HfRu3Ga2 [P-3m1] was studied in DFT (r2SCAN), where its number of 4p electrons per gallium atom in filled states equals 2.1 and its normalized first moment of the occupied Ga 4p projected density of states about E_F equals -3.41 eV.

RbCrTe2 [R3m] was studied in r²SCAN+rVV10, where its average spin moment per Cr atom including induced moments equals 3 μ_B.

Within r²SCAN+rVV10 shifted to the HSE06 gap, C₁₄H₄O₆ [P2₁/c, #14] is found to have a long-wavelength index of refraction of 2.02, an ε_inf of 4.07, an index of refraction n for 589 nm light of 2.26, a birefringence in the long-wavelength limit of 0.332, a birefringence at 589 nm of 0.288 and a direct absorption onset at α = 1 μm⁻¹ of 2.50 eV.

Ba₂Pd₃AuGa₄ [P-4m2, #115] was studied in DFT (r2SCAN), where its number of 5p electrons per barium atom in filled states equals 5.9, its normalized first moment of the occupied Ba 5p projected density of states about E_F equals -13.43 eV, its number of 4d electrons per palladium atom in filled states equals 9.4, its normalized first moment of the occupied Pd 4d projected density of states about E_F equals -3.14 eV, its number of 5d electrons per gold atom in filled states equals 9.6 and its normalized first moment of the occupied Au 5d projected density of states about E_F equals -5.05 eV.

K₂LaReO₆ [Fm-3m, #225] was studied in DFT (r2SCAN), where its ΔH_f equals -2.40 eV per atom.

Ti₅Pt₃O [P6₃/mcm, #193] was studied in DFT (r2SCAN), where its number of 3d electrons per titanium atom in filled states equals 2.8, its normalized first moment of the occupied Ti 3d projected density of states about E_F equals -2.25 eV, its number of 5d electrons per platinum atom in filled states equals 8.8, its normalized first moment of the occupied Pt 5d projected density of states about E_F equals -4.32 eV, its number of 2p electrons per oxygen atom in filled states equals 5.0 and its normalized first moment of the occupied O 2p projected density of states about E_F equals -6.64 eV.

Within DFT (r2SCAN), Y₃PtAg₂ [P-3m1, #164] is found to have an elastic tensor component C11 of 132 GPa, an elastic tensor component C12 of 70.3 GPa, an elastic tensor component C13 of 62.2 GPa, an elastic tensor component C33 of 132 GPa, an elastic tensor component C44 of 34.0 GPa and an elastic tensor component C14 of -0.1 GPa.

CrTiS₃ [R-3, #148] was studied in DFT (r2SCAN), where its average QTAIM atomic volume of Cr equals 9.8 Å³, its average QTAIM atomic volume of Ti equals 9.4 Å³ and its average QTAIM atomic volume of S equals 23.1 Å³.

Within hybrid DFT (HSE06), double perovskite NaLaMgWO₆ [C2/m, #12] is found to have a calculated electronic band gap of 4.63 eV.

Zr₂Ir₂Zn [Immm, #71] was studied in DFT (r2SCAN), where its interband ε_2 at 0.5 eV equals 42, its interband ε_2 at 0.75 eV equals 38, its interband ε_2 at 1 eV equals 38, its interband ε_2 at 1.25 eV equals 36, its interband ε_2 at 1.5 eV equals 23 and its interband ε_2 at 2 eV equals 13.

Within DFT (r2SCAN), FeCo2GaN [P4/mmm] is found to have a number of 4p electrons per gallium atom in filled states of 2.5, a normalized first moment of the occupied Ga 4p projected density of states about E_F of -4.00 eV, a number of 2p electrons per nitrogen atom in filled states of 4.2 and a normalized first moment of the occupied N 2p projected density of states about E_F of -7.23 eV.

C7H7N2O8Pr [P-1] was studied in r²SCAN+rVV10, where its Pugh's ratio B/G equals 2.30, its longitudinal sound velocity equals 4.31 km s⁻¹, its S-wave velocity V_S equals 2.26 km s⁻¹, its average sound velocity equals 2.53 km s⁻¹, its T_Debye equals 349 K and its theoretical minimum κ_L equals 1.1 W/m·K.

Pd₆Au₅Ga [Immm, #71] was studied in DFT (r2SCAN), where its ΔH_f equals -0.24 eV per atom.

Within hybrid DFT (HSE06), Na2LiRhH6 [P-3m1] is found to have a calculated electronic band gap of 3.95 eV.

BiIrTe [P2₁3, #198] was studied in DFT (r2SCAN), where its energy offset between the first and second valence bands equals 0.40 eV.

Within DFT (r2SCAN), Nb₁₂CuSn₃ [Pmmm, #47] is found to have a width of the hyperbolic frequency range of 0.00 eV and an interband ε_2 averaged over 800–2500 nm of 55.